Q: What does r2SCAN+rVV10 give for the reaction Pb (adatom) + Si (top layer) → Pb (top layer) + Si (adatom) (incorporation of an adatom) on clean Si(001)-2×1, strained by −1.5% in its plane (2.29 nm² cell)?
A: The average Pb-surface bond length for an adsorbed Pb atom is 2.84 Å and the average Pb–substrate bond length for Pb incorporated in the top layer is 2.76 Å.